First-principles data

| compound | space group | method | result |
|---|---|---|---|
| witherite (barium carbonate) | - | r2SCAN meta-GGA | 5p-projected electron count per Ba site in the occupied bands 6.0; barium 5p band centre (filled states only, valence band top at zero) -10.46 eV; 2p-projected electron count per C site in the occupied bands 1.4; carbon 2p band centre (filled states only, valence band top at zero) -5.64 eV; 2p-projected electron count per O site in the occupied bands 4.9; oxygen 2p band centre (filled states only, valence band top at zero) -2.83 eV |
| dititanium oxide (Ti2O) | No. 63 | r2SCAN meta-GGA | 3d-projected electron count per Ti site in the occupied bands 2.8; normalized first moment of the occupied Ti 3d projected density of states about E_F -2.09 eV; 2p-projected electron count per O site in the occupied bands 5.0; normalized first moment of the occupied O 2p projected density of states about E_F -7.49 eV |